Calculated properties

Task: estimate the r2SCAN with HSE06 band edges result for Mg<sub>Zn</sub> in zincite (zinc oxide) (at the chemical potential limit most favorable to the defect).
Answer: midgap formation energy 0.10 eV

Task: estimate the r2SCAN with HSE06 band edges result for In<sub>Cd</sub> in CdGaAsS (R3m) (at the chemical potential limit most favorable to the defect).
Answer: midgap formation energy -0.14 eV

Task: estimate the r2SCAN with HSE06 band edges result for Li on K's site in K2LiAlP2 (Ibam) (in the growth that favours it most).
Answer: midgap formation energy 0.47 eV

Q: What does r2SCAN with HSE06 band edges give for Sb on Sn's site in Cd2SnGeP4 (I-4) (in the growth that favours it most)?
A: The midgap formation energy is 0.89 eV.

Q: What does r2SCAN with HSE06 band edges give for V<sub>Zn</sub> in Zn<sub>3</sub>BeO<sub>4</sub> (Pmn2<sub>1</sub>) (2a position (0, 0.15, 0), optimal growth conditions for forming this defect)?
A: The midgap formation energy is 3.09 eV.

Task: estimate the r2SCAN with HSE06 band edges result for Dy<sub>Mg</sub> in Mg<sub>2</sub>HfO<sub>4</sub> (C2/m) (at the chemical potential limit most favorable to the defect) (remark: further charges may be stable).
Answer: midgap formation energy -0.40 eV

Task: estimate the r2SCAN with HSE06 band edges result for Mg<sub>La</sub> in rhombohedral perovskite lanthanum aluminate (at the chemical potential limit most favorable to the defect).
Answer: midgap formation energy 1.26 eV

Q: What does r2SCAN with HSE06 band edges give for S on Al's site in Al2CS (I-42d) (in the growth that favours it most)?
A: The midgap formation energy is 5.24 eV.

Q: What does r2SCAN+rVV10 with HSE06 band edges give for V<sub>Mo</sub> in ordered W<sub>0.5</sub>Mo<sub>0.5</sub>Se<sub>2</sub> (P-6m2) (at the chemical potential limit most favorable to the defect)?
A: The midgap formation energy is 3.29 eV.

Task: estimate the r2SCAN with HSE06 band edges result for interstitial H in Mg3ZnO4 (Pmmm) (in the growth that favours it most).
Answer: midgap formation energy 1.86 eV

Task: estimate the r2SCAN+rVV10 with HSE06 band edges result for Sb<sub>Al</sub> in aluminum antimonide (F-43m) (at the chemical potential limit most favorable to the defect).
Answer: midgap formation energy 1.50 eV

Q: What does r2SCAN+rVV10 with HSE06 band edges give for Li<sub>Ca</sub> in Ba<sub>2</sub>CaAl<sub>2</sub>As<sub>4</sub> (C2/m) (at the chemical potential limit most favorable to the defect)?
A: The midgap formation energy is 1.02 eV.